La2In2Sn in Cmcm | r²SCAN | electronic density of states at the Fermi level N(EF) 0.50 per eV per atom
orthorhombic Ba3Al2SnGe in Imm2, no. 44 | r²SCAN | EFG Vzz (Sn) -4.42 ×10²¹ V/m² | EFG asymmetry parameter η at the Sn site 0.56 | EFG Vzz (Ge) 3.84 ×10²¹ V/m² | EFG asymmetry parameter η at the Ge site 0.67 | absolute value of eQV_zz/h at the germanium nucleus 18.2 MHz | highest pure quadrupole resonance frequency of germanium 2.92 MHz
tetragonal FeNiIr2 in I-4m2, no. 119 | r²SCAN | real dielectric function ε1(633 nm) -2.1 | Im(ε) at 633 nm 47
K3Ag2CeBr9 in P-3m1 | r²SCAN+rVV10 shifted to the HSE06 gap | n(0) 2.28 | electronic dielectric constant 5.18 | index of refraction n for 589 nm light 1.54 | long-wavelength birefringence 0.116 | birefringence at a wavelength of 589 nm 0.040 | threshold energy for direct absorption of 1 per micrometer 1.35 eV
NaIn(BF4)2 in P-3 | r²SCAN | ΔEf -2.94 eV/atom
Ni6PdPt3 in P21/m | r²SCAN | electronic density of states at the Fermi level N(EF) 0.90 per eV per atom
orthorhombic La3InO6 in Cmc2_1, no. 36 | r²SCAN | average Bader volume of La 18.8 Å3 | average Bader volume of In 15.8 Å3 | average Bader volume of O 15.4 Å3
orthorhombic OsGa2 in Fddd, no. 70 | HSE06 | computed bandgap energy 1.29 eV
Sc3IrO in Cmcm | r²SCAN | CIELAB lightness 72 | a* coordinate in CIELAB color space 2 | CIE b* 10 | chroma C* 10
VMo4Ir5 in P4/mmm | r²SCAN | second-order elastic constant C11 647 GPa | second-order elastic constant C12 101 GPa | second-order elastic constant C13 226 GPa | second-order elastic constant C33 537 GPa | second-order elastic constant C44 213 GPa | second-order elastic constant C66 97.7 GPa
monoclinic BiSc3S6 in P2_1/m, no. 11 | r²SCAN + SOC | magnitude of the valence-band spin splitting 0.00 meV | α (VB spin splitting) 0.00 eV Å | conduction-band spin splitting 0.00 meV | conduction band spin splitting parameter αc 0.00 eV Å
rhombohedral BiIrS2 in R-3m, no. 166 | HSE06 | computed bandgap energy 0.00 eV
cubic Ti3GaH in Pm-3m, no. 221 | r²SCAN | electron occupation of the 1s subshell per hydrogen atom 1.2 | EF-referenced center of mass of the occupied H 1s partial DOS -7.19 eV
triclinic La6CoIn2N in P-1, no. 2 | r²SCAN | ΔEf -0.58 eV/atom
tetragonal Ba2Sr8Mg in P4/mmm, no. 123 | r²SCAN | electronic density of states at the Fermi level N(EF) 0.45 per eV per atom
trigonal KYGeCl6 in P-31c, no. 163 | r²SCAN+rVV10 | electron occupation of the 3p subshell per chlorine atom 5.5 | occupied Cl 3p band center relative to the valence band maximum -2.22 eV
hexagonal ScTiC2 in P6_3/mmc, no. 194 | r²SCAN | second-order elastic constant C11 391 GPa | second-order elastic constant C12 133 GPa | second-order elastic constant C13 85.3 GPa | second-order elastic constant C33 378 GPa | second-order elastic constant C44 150 GPa
NaSnP in P63mc | r²SCAN+rVV10 | DOS effective mass md* of the conduction band 1.1 m_e | electron effective density of states (Nc) at 300 K 2.8e+19 cm^-3 | energy separation to the next conduction band 0.83 eV | effective mass of a hole (m*h) 0.48 m_e | valence band DOS mass 2.8 m_e | VB effective density of states at 300 K 1.2e+20 cm^-3
tetragonal CaBiS2F in P4/nmm, no. 129 | r²SCAN+rVV10 | absolute value of eQV_zz/h at the bismuth nucleus 538 MHz | highest pure quadrupole resonance frequency of bismuth 89.7 MHz | EFG Vzz (F) 0.05 ×10²¹ V/m² | EFG asymmetry parameter η at the F site 0.00
orthorhombic ScSn2 in Cmmm, no. 65 | r²SCAN | interband ε2 at 3 eV 17 | interband ε2 at 5 eV 8.6
UBr2Cl2 in C2/m | r²SCAN+rVV10 shifted to the HSE06 gap | threshold energy for direct absorption of 1 per micrometer 3.00 eV | computed energy difference ΔE (absorption onset minus band gap) 0.04 eV | threshold energy for direct absorption of 10 per micrometer 4.71 eV | α_dir(589 nm) 0.00 per μm | limiting efficiency of a 0.5-micrometre-thick solar cell based on the direct absorption spectrum 4.2 %
trigonal Zr3RuZn2 in P-3m1, no. 164 | r²SCAN | real dielectric function ε1(633 nm) -1.7 | Im(ε) at 633 nm 24
monoclinic Pb2Cl3F in C2/m, no. 12 | r²SCAN+rVV10 | EFG Vzz (F) 0.42 ×10²¹ V/m² | EFG asymmetry parameter η at the F site 0.79
tetragonal Sr2MnPt3Si4 in P-4m2, no. 115 | r²SCAN | EFG Vzz (Sr) 2.01 ×10²¹ V/m² | EFG asymmetry parameter η at the Sr site 0.30 | absolute value of eQV_zz/h at the strontium nucleus 14.8 MHz | highest pure quadrupole resonance frequency of strontium 2.45 MHz | EFG Vzz (Mn) 1.96 ×10²¹ V/m² | EFG asymmetry parameter η at the Mn site 0.00
trigonal Rb2LiIrH6 in P-3m1, no. 164, 193Ir Mössbauer effect | r²SCAN | Ir isomer shift δ (vs. Ir metal) 0.21 mm/s
orthorhombic Ca2ZnRhO5 in Cmc2_1, no. 36 | r²SCAN | ΔEf -2.10 eV/atom
Cs2CuNi3F12 in R-3m | r²SCAN+U | orbital-resolved DOS at EF for Cu 3d (eV⁻¹ per Cu atom) 0.004 | orbital-resolved DOS at EF for Ni 3d (eV⁻¹ per Ni atom) 0.072 | orbital-resolved DOS at EF for F 2p (eV⁻¹ per F atom) 0.021
tetragonal Mg6CdZnO8 in P4/mmm, no. 123 | r²SCAN | me* 0.30 m_e
monoclinic K3Yb(PO4)2 in C2/m, no. 12 | r²SCAN | NN P–O separation 1.51 angstrom | NN Yb–O separation 2.20 angstrom | NN K–O separation 2.61 angstrom
orthorhombic Cs2AuTaS4 in Fddd, no. 70 | r²SCAN+rVV10 | m*h,a 0.96 m_e | effective hole mass parallel to b 3.0 m_e | hole mass parallel to the c-axis 35 m_e
hexagonal Sc5Au3 in P6_3/mcm, no. 193 | r²SCAN | density of states at the Fermi level with spin-orbit coupling 1.16 per eV per atom
monoclinic Ti6Pt5Zn in C2/m, no. 12 | r²SCAN | V/N 15.4 Å3/atom